Calculated properties

We ran DFT-r2SCAN on Sn4Nb8W5O39 (space group #75) and found that its calculated band gap is 1.6 eV. We ran DFT-r2SCAN on a (010) slab of Li4MoO5 (space group #2) and found that its IP is 5.9 eV. When Li2MgHf2N4 (space group #194) is calculated with DFT-r2SCAN, the volume is 11 A^3/atom. We ran r²SCAN+rVV10 on Ho7FeI12 (space group #148) and found that its formation energy from the elements is -1.4 eV atom⁻¹. We ran DFT-r2SCAN on Ba3HfO5 (space group P4/ncc) (remark: with most of the surface rearranged) and found that its Wulff-averaged surface energy is 0.60 J m⁻², its fractional area of the dominant set of symmetry-equivalent faces on the Wulff polyhedron is 46 %, its Wulff shape flatness is 1, its crystal elongation from the Wulff construction is 1, its sphericity Ψ of the equilibrium particle shape is 0.90 and its energy of formation of a 5 nm nanocrystal is -3.055 eV atom⁻¹. When a neutral indium vacancy defect in Hf4Nb2Pt6In4SnSb (space group #5) is calculated with DFT-r2SCAN, the M_tot(with vacancy) − M_tot(pristine) is 0.00 μB. We ran r²SCAN+D4 on Bi4GeTe4 (space group #164) and found that its net magnetization is 0.0 Bohr magnetons per atom. We ran DFT-r2SCAN on Sc6N5 (space group C2/m) and found that its crystal elongation from the Wulff construction is 1, its Wulff shape flatness is 1, its fractional area of the dominant set of symmetry-equivalent faces on the Wulff polyhedron is 67 %, its Wulff-averaged surface energy is 1.37 J m⁻², its energy of formation of a 5 nm nanocrystal is -1.842 eV atom⁻¹ and its sphericity Ψ of the equilibrium particle shape is 0.81. When a hydrogen interstitial defect in Ge3N4 (space group #220) is calculated with DFT-r2SCAN, the total magnetic moment of the cell with one extra H atom relative to the pristine cell is 0.00 μB. We ran r²SCAN+rVV10 on orthorhombic RbClO4 and found that its net magnetization is 0.0 Bohr magnetons per atom. When a (001) slab of Rb4La4Ta7ReO28 (space group #8) is calculated with DFT-r2SCAN, the E_surf is 0.3 J m⁻². When La8Cr3TiRu4O24 (space group #2) is calculated with DFT-r2SCAN, the maximum magnetic moment on an individual atom is 2.33 μB, the μ_0M is 0.14 T, the modulus of the electron spin polarization P(E_F) is 100 % and the energy of the lowest non-ferromagnetic order relative to the ferromagnetic state is -17 meV per magnetic atom. When ordered ZnTe0.5Se0.5 (space group #122) is calculated with DFT-HSE06, the calculated min. direct gap is 2.29 eV and the calculated band gap with SOC is 2.08 eV. When ZnTe0.5Se0.5 (alloy, F-43m) is measured, the band gap is 2.3 eV. We ran r²SCAN+rVV10 on HoErB8 (space group #65) and found that its density is 7.01 g/cc, its energy above the convex hull of competing phases is 0 meV per atom and its total density of states (TDOS) at E_F is 0.10 per eV per atom. We ran DFT-r2SCAN on Li3Ga2N3 (space group #156) and found that its B_0 is 129 GPa. When Ba2PdGeSi2 (space group Pmm2) is calculated with optB88-vdW, the net magnetization is 0.0 Bohr magnetons per atom. We ran DFT-r2SCAN on Sc2Zr2Tl4C3 (space group #164) and found that its formation energy from the elements is -0.6 eV atom⁻¹. When Mn2O2(TeO3) (space group P-1) is calculated with r²SCAN+U+rVV10, the density is 5.04 g/cc and the energy above the convex hull of competing phases is 53 meV per atom. We ran DFT-r2SCAN on interstitial He in Zr6ON2 (space group Pnnm) and found that its single-atom helium binding energy in the host is -2.26 eV, its effective volume of one added helium atom is 3.4 Å³ and its total magnetic moment of the cell with one extra He atom relative to the pristine cell is 0.00 μB. We ran r²SCAN+rVV10 on AgMgCl3 (space group R-3) and found that its density is 3.62 g/cc, its energy above the convex hull of competing phases is 18 meV per atom and its crystal binding energy relative to isolated atoms is 3.37 eV atom⁻¹. We ran DFT-r2SCAN on a (110) slab of Zn3V2O8 (space group #212) and found that its E_surf is 0.8 J m⁻². We ran r²SCAN+rVV10 on PbTiSnO6 (space group #29) and found that its shear modulus G is 76 GPa and its elastic modulus is 200 GPa. When CsGdOs4Si2As2 (space group #123) is calculated with DFT-r2SCAN, the B_0 is 74 GPa. We ran r²SCAN+rVV10 on Ta2PdTe4 (space group P-3m1) and found that its shear modulus G is 26 GPa and its elastic modulus is 66 GPa. We ran DFT-r2SCAN on TiSbTe (space group #129) and found that its maximum magnetic moment on an individual atom is 0.90 μB, its μ_0M is 0.00 T, its modulus of the electron spin polarization P(E_F) is 0.00 % and its energy of the lowest non-ferromagnetic order relative to the ferromagnetic state is -20 meV per magnetic atom. When Si4O7Te (space group #147) is calculated with DFT-HSE06, the calculated band gap is 4.7 eV. When SiB5CP5 (space group #156) is calculated with r²SCAN+rVV10, the formation energy from the elements is -0.4 eV atom⁻¹. We ran DFT-r2SCAN on Pb3UO6 (space group #15) and found that its B_0 is 43 GPa. When TiIrO4 (space group Cmmm) is calculated with SCAN, the formation energy from the elements is -2.1 eV atom⁻¹. When Ga8Se9 (space group #156) is calculated with DFT-HSE06, the calculated min. direct gap is 1.58 eV and the calculated band gap with SOC is 1.50 eV. We ran DFT-r2SCAN on LuY2Ni (space group #62) and found that its density is 6.64 g/cc, its energy above the convex hull of competing phases is 18 meV per atom, its crystal binding energy relative to isolated atoms is 4.51 eV atom⁻¹ and its total density of states (TDOS) at E_F is 0.95 per eV per atom. We ran DFT-PBEsol on ReB3 (space group #187) and found that its B_0 is 337 GPa.